Computed values

Formula & System & Method & Remark & Core-level Ge 3d5/2 binding energy (from the vacuum level of the adsorbate-free surface, calibrated to one measured line) [eV] & Core-level Ge 3d5/2 binding-energy shift (relative to the substrate's own line) [eV] \\
\hline
Ge(100)-p(2×2) (clean, buckled dimers) & surface Ge atom (bonded to 3 Ge, and to Cl of the adsorbate; 0.5 Å below the adsorbate-free surface's top heavy atom) beside reacted HCl (split into Cl (on Ge) and H (on Ge)), coverage 0.78 per nm² & HSE06 ΔSCF on r2SCAN+rVV10 geometries & a 3p hole stands in for the 3d one; other products may be lower & 34.28 & 0.46 \\